{"compound": "Co3Cu", "space_group": "Pmmn", "method": "DFT (LDA)", "DOS within ~0.4 eV of EF [states/eV per atom]": 1.100, "spin polarization near the Fermi level [%]": -64.20, "largest atomic spin magnetic moment [μ_B]": 1.571}
{"compound": "Ba4N2S", "space_group": "Fd-3m", "method": "PET-OMAD-S (machine-learned potential)", "atomic volume [Å^3/atom]": 30.7}